compound  case  functional  remark  min(a$_{pc}$, b$_{pc}$, c$_{pc}$) [Å]  b$_{pc}$ (a$_{pc}$ ≤ b$_{pc}$ ≤ c$_{pc}$) [Å]  longest pseudocubic lattice parameter [Å]
vacancy-compensated Mg-doped Hf$_{0.5}$Zr$_{0.5}$O$_2$ in the antipolar Pbca structure, 3.12% Mg on cation sites, 1.56% V_O on O sites  in-plane lattice fixed to the polar phase's (111) plane at +3% biaxial strain, most stable orientation of this phase, one Zr$_{16}$Hf$_{15}$MgO$_{63}$ special quasirandom structure  DFT (PBEsol)  not checked against measurements  5.087  5.120  5.302
monoclinic (P21/c) ZrO2 with Gd on 6.25% of the cation sites and compensating vacancies on 1.56% of the O sites  stress-free, one quasi-random Zr30Gd2O63 cell  DFT (r2SCAN)  not checked against measurements  5.193  5.233  5.361
tetragonal (P42/nmc) phase of ZrO$_2$ doped with Y on 6.25% of cation sites, with 1.56% of the O sites vacant for charge compensation  in-plane lattice fixed to the polar phase's (001) plane at +1% biaxial strain, most stable orientation of this phase, one Zr$_{30}$Y$_2$O$_{63}$ special quasirandom structure  r²SCAN+rVV10  not checked against measurements  5.072  5.127  5.333
barium-doped HfO$_2$ in the polar Pca2_1 phase, Ba on 3.12% of cation sites with compensating V_O on 1.56% of O sites  in-plane lattice fixed to the polar phase's (111) plane at +3% biaxial strain, most stable orientation of this phase, one Hf$_{31}$BaO$_{63}$ special quasirandom structure  r²SCAN+rVV10  not checked against measurements  5.085  5.118  5.328
Ga-doped monoclinic Hf$_{0.5}$Zr$_{0.5}$O$_2$ (P21/c) with Ga on 6.25% of cation sites and charge-compensating vacancies on 1.56% of O sites  in-plane lattice fixed to the polar phase's (111) plane at +2% biaxial strain, most stable orientation of this phase, one Hf$_{15}$Zr$_{15}$Ga$_2$O$_{63}$ special quasirandom structure  DFT (r2SCAN)  not checked against measurements  4.967  5.142  5.294
calcium-doped HfO$_2$ in the polar Pca2_1 phase, Ca on 3.12% of cation sites with compensating V_O on 1.56% of O sites  in-plane lattice fixed to the polar phase's (111) plane at -2% biaxial strain, most stable orientation of this phase, one Hf$_{31}$CaO$_{63}$ special quasirandom structure  DFT (PBEsol)  not checked against measurements  4.989  5.031  5.187
La-doped monoclinic HfO$_2$ (P21/c) with La on 6.25% of cation sites and charge-compensating vacancies on 1.56% of O sites  fully relaxed Hf$_{30}$La$_2$O$_{63}$ supercell, one special quasi-random structure  r²SCAN+rVV10  not checked against measurements  5.111  5.227  5.268
antipolar Pbca-ZrO$_2$ with 6.25% of the host cations replaced by silicon  in-plane lattice fixed to the polar phase's (111) plane at +2% biaxial strain, most stable orientation of this phase, one Zr$_{30}$Si$_2$O$_{64}$ special quasirandom structure  r²SCAN+rVV10  not checked against measurements  5.086  5.113  5.274